Crystal; Space group; System; Method; Remark; Result
L12 Al3Sc; Pm-3m; Cr on Al's site; PBEsol; not checked against measurements; "lowest eigenvalue of the elastic dipole tensor (positive for lattice expansion) -0.2 eV; second-largest principal component of the elastic dipole tensor (positive if the defect expands the lattice) -0.2 eV; P_1 (elastic dipole principal values ordered P_1 ≥ P_2 ≥ P_3, positive for dilatation of the crystal) 0.4 eV"
alpha-quartz silicon(IV) oxide; -; silicon self-interstitial, most stable geometry for each charge state; DD-r²SCAN; not checked against measurements; "lowest eigenvalue of the elastic dipole tensor in charge state +2, with the Fermi level at the VBM (positive for lattice expansion) -1.3 eV; intermediate principal component of the defect elastic dipole in charge state +2, Fermi energy at the valence-band maximum, positive for a defect that expands the host 4.0 eV; P_max(q = +2, E_F = E_VBM), largest eigenvalue of the elastic dipole tensor (positive = expansion) 12.1 eV"
hexagonal gallium mononitride; -; nitrogen-site arsenic, most stable geometry for each charge state; HSE06; not checked against measurements; "lowest eigenvalue of the elastic dipole tensor in charge state +1, with the Fermi level at the VBM (positive for lattice expansion) 17.0 eV; intermediate principal component of the defect elastic dipole in charge state +1, Fermi energy at the valence-band maximum, positive for a defect that expands the host 23.1 eV; P_max(q = +1, E_F = E_VBM), largest eigenvalue of the elastic dipole tensor (positive = expansion) 24.2 eV"
corundum (aluminium oxide); -; aluminum monovacancy neighboring an oxygen monovacancy, most stable geometry for each charge state; HSE06; "the supercell may bias an open shell's anisotropy; not checked against measurements"; "lowest eigenvalue of the elastic dipole tensor in charge state +1, with the Fermi level at the VBM (positive for lattice expansion) 1.6 eV; intermediate principal component of the defect elastic dipole in charge state +1, Fermi energy at the valence-band maximum, positive for a defect that expands the host 6.8 eV; P_max(q = +1, E_F = E_VBM), largest eigenvalue of the elastic dipole tensor (positive = expansion) 13.7 eV"
monoclinic zirconium oxide; -; oxygen-site arsenic, most stable geometry for each charge state; DD-r²SCAN; not checked against measurements; "lowest eigenvalue of the elastic dipole tensor in charge state -1, with the Fermi level at the VBM (positive for lattice expansion) -2.3 eV; intermediate principal component of the defect elastic dipole in charge state -1, Fermi energy at the valence-band maximum, positive for a defect that expands the host 13.1 eV; P_max(q = -1, E_F = E_VBM), largest eigenvalue of the elastic dipole tensor (positive = expansion) 29.1 eV"
zinc blende carborundum; -; nitrogen interstitial, at the lowest point of the migration energy curve; HSE06; "a rival form or path lies close; not checked against measurements"; "lowest eigenvalue of the elastic dipole tensor in charge state 0 (positive for lattice expansion) 8.9 eV; second-largest principal component of the elastic dipole tensor for charge state 0 (positive if the defect expands the lattice) 12.3 eV; largest principal value of the elastic dipole tensor in charge state 0 (positive for lattice expansion) 28.1 eV"
wurtzite aluminium nitride; -; calcium interstitial, at the lowest point of the migration energy curve; PBEsol; not checked against measurements; "lowest eigenvalue of the elastic dipole tensor in charge state +2, with the Fermi level at the VBM (positive for lattice expansion) 15.1 eV; intermediate principal component of the defect elastic dipole in charge state +2, Fermi energy at the valence-band maximum, positive for a defect that expands the host 16.6 eV; P_max(q = +2, E_F = E_VBM), largest eigenvalue of the elastic dipole tensor (positive = expansion) 38.5 eV"
monoclinic hafnium dioxide; No. 14; oxygen monovacancy, most stable geometry for each charge state; DD-r²SCAN; "the supercell may bias an open shell's anisotropy; not checked against measurements"; "lowest eigenvalue of the elastic dipole tensor in charge state +1, with the Fermi level at the VBM (positive for lattice expansion) -4.5 eV; intermediate principal component of the defect elastic dipole in charge state +1, Fermi energy at the valence-band maximum, positive for a defect that expands the host -1.7 eV; P_max(q = +1, E_F = E_VBM), largest eigenvalue of the elastic dipole tensor (positive = expansion) -0.1 eV"
monoclinic InGaZnO₄ (indium gallium zinc oxide); No. 10; chromium interstitial, ordered cation arrangement, most stable configuration along its hopping path; HSE06; "depends on the cell's size; a rival form or path lies close; the supercell may bias an open shell's anisotropy; not checked against measurements"; "lowest eigenvalue of the elastic dipole tensor in charge state +3, with the Fermi level at the VBM (positive for lattice expansion) 6.0 eV; intermediate principal component of the defect elastic dipole in charge state +3, Fermi energy at the valence-band maximum, positive for a defect that expands the host 13.8 eV; P_max(q = +3, E_F = E_VBM), largest eigenvalue of the elastic dipole tensor (positive = expansion) 54.5 eV"
beta-trisilicon tetranitride; -; silicon-site boron neighboring silicon-site boron, most stable geometry for each charge state; HSE06; "the supercell may bias an open shell's anisotropy; not checked against measurements"; "lowest eigenvalue of the elastic dipole tensor in charge state -1, with the Fermi level at the VBM (positive for lattice expansion) -25.5 eV; intermediate principal component of the defect elastic dipole in charge state -1, Fermi energy at the valence-band maximum, positive for a defect that expands the host -20.4 eV; P_max(q = -1, E_F = E_VBM), largest eigenvalue of the elastic dipole tensor (positive = expansion) -18.9 eV"
monoclinic HfZrO₄ (hafnium zirconate); No. 7; zirconium-site aluminum neighboring oxygen-site carbon, chemically ordered alloy, most stable configuration at every charge state; r²SCAN; not checked against measurements; "lowest eigenvalue of the elastic dipole tensor in charge state +3, with the Fermi level at the VBM (positive for lattice expansion) 0.0 eV; intermediate principal component of the defect elastic dipole in charge state +3, Fermi energy at the valence-band maximum, positive for a defect that expands the host 5.1 eV; P_max(q = +3, E_F = E_VBM), largest eigenvalue of the elastic dipole tensor (positive = expansion) 9.2 eV"
rhombohedral lanthanum aluminum oxide; -; lanthanum monovacancy, most stable geometry for each charge state; DD-r²SCAN; "rough, as the host's stress is far from linear; the supercell may bias an open shell's anisotropy; not checked against measurements"; "lowest eigenvalue of the elastic dipole tensor in charge state -1, with the Fermi level at the VBM (positive for lattice expansion) -1.9 eV; intermediate principal component of the defect elastic dipole in charge state -1, Fermi energy at the valence-band maximum, positive for a defect that expands the host 0.7 eV; P_max(q = -1, E_F = E_VBM), largest eigenvalue of the elastic dipole tensor (positive = expansion) 3.6 eV"